Calculated properties

- Mg4Rh2PtAu (space group R-3m): MS2 average DOS within approximately ±0.2 eV of the Fermi level 0.149 states/eV per atom
- Sc2Rh4Cu2B (space group I4/mmm): MACE-MPA-0 (machine-learned potential) (remark: without LO-TO splitting) maximum zone-center phonon frequency (no LO-TO splitting) 553 cm-1
- Ru2CuAl6 (space group C2/m), ordered variant in C2/m: r2SCAN+SOC volume 16.4 A^3/atom
- MnGe2O5 (space group P-1): vdW-DF2 (remark: not the ground state) maximum local spin moment 4.582 μB
- TaHf6 (space group I4/mmm): mBEEF (remark: doubtful) average DOS within approximately ±0.2 eV of the Fermi level 1.440 states/eV per atom
- MgLuPd4In2 (space group R-3m), uniaxial strain ∥ [0001]: +1.5%: r2SCAN mean transverse strain ε_trans -0.442 %
- Mn4NbPtC2 (space group Immm): MACE-MPA-0 (machine-learned potential) compression modulus 191 GPa
- NiAg2Cu5 (space group Pmmm): EAM (force field) (remark: doubtful: it relaxed to a cell whose proportions differ from the given one's by over 8%) volume 13.5 A^3/atom
- Pb3Sn3S4Se2 (space group P3m1), -1% uniaxial strain along [11-20]: MACE-MPA-0 (machine-learned potential) strain energy per atom 0.356 meV atom⁻¹, uniaxial stress (tension positive) -0.413 GPa
- SbGaF6 (space group R-3): PBEsol volume 14.7 A^3/atom
- Sn3Te4 (space group C2/m): HSE06 calculated band gap 0.00 eV
- MgAl2GeO6 (space group R3): LAK (remark: doubtful: it includes the strain energy of another functional's geometry) formation energy from the elements -2.85 eV per atom
- Ca2PbCl6 (space group P-31m), P-31m site ordering, fraction of unlike pairs = 67%: r2SCAN+D3(BJ) volume 28.7 A^3/atom
- Tl2RuCl2Br4 (space group C2/m), under biaxial strain of -1.5% in the (010) plane: r2SCAN net magnetic moment μ 0.22 μB per atom
- YbH4As2 (space group I41/amd): HSE06 volume 17.9 A^3/atom
- LaFeCo (space group Imma), using the ScFeCo cell parameters: r2SCAN net magnetic moment μ 0.82 μB per atom
- W2SSe2Te (space group P3m1), -0.8% biaxial strain in the (0001) plane: HSE06+D3 volume 20.4 A^3/atom
- KLaHfTiO6 (space group F-43m): MACE-MPA-0 (machine-learned potential) volume 13.0 A^3/atom
- HfTaSnTe6 (space group P3m1), +3% uniaxial strain along [11-20]: r2SCAN+D3(BJ) lattice parameter a 3.937 angstrom, c lattice constant 20.16 angstrom, mass density 7.494 g/cm3, nearest-neighbor distance averaged over all atoms 2.865 angstrom, minimum first-shell coordination distance d_min of Te 2.825 angstrom, largest Te–ligand distance in the first coordination shell 2.921 angstrom
- SrAu3Sn (space group P4/nmm): PBEsol average DOS within approximately ±0.2 eV of the Fermi level 0.435 states/eV per atom, isotropic shear modulus μ (Hill approximation) 19.69 GPa, Hill Young's modulus EH 54.26 GPa, elastic tensor component C11 80.33 GPa, elastic tensor component C12 59.21 GPa, elastic tensor component C13 80.71 GPa
- Pb2GeTe3 (space group Immm), using the Sn2GeTe3 cell parameters: HSE06 calculated band gap 0.76 eV
- CsCd4Bi3 (space group P4/mmm), +2.4% uniaxial strain along [110]: r2SCAN+D4 calculated band gap 0.00 eV
- Zn7S5Se2 (space group C2/m): PBEsol volume 16.6 A^3/atom
- V3Te2Se2 (space group C2/m), ferromagnetic (010) sheets with alternating magnetization: HSE06 maximum local spin moment 1.921 μB
- K2SnCl4I2 (space group I4/mmm): MACE-MPA-0 (machine-learned potential) (remark: without LO-TO splitting) maximum zone-center phonon frequency (no LO-TO splitting) 273 cm-1
- Mn6Co7 (space group R-3m): v2-sregTM (remark: doubtful) net magnetic moment μ 1.77 μB per atom
- Hf3Co2Ir2Si5 (space group Pmm2): r2SCAN volume 16.1 A^3/atom
- Cr3Te2Se2 (space group C2/m), moments aligned ferromagnetically: PBEsol volume 21.1 A^3/atom
- PbCdSn2S4 (space group Imma): r2SCAN calculated band gap 0.00 eV
- SbTeBr (space group P3m1), on the lattice of SbSeBr: r2SCAN+D3(BJ) strong optical absorption onset E_onset at 10 μm⁻¹ 1.644 eV, reflectivity R(λ = 589 nm) 44.89 %, refractive index at 589 nm 4.757, extinction coefficient k at 589 nm 1.177, refractive index at 193 nm 0.756, extinction coefficient k at 193 nm 1.693
- Hf2Zr5C3N4 (space group R3m): PET-OMat-S (machine-learned potential) volume 12.4 A^3/atom
- K2BiSbO4 (space group C2): MACE-MPA-0+D3(BJ) (machine-learned potential) formation energy from the elements -1.68 eV per atom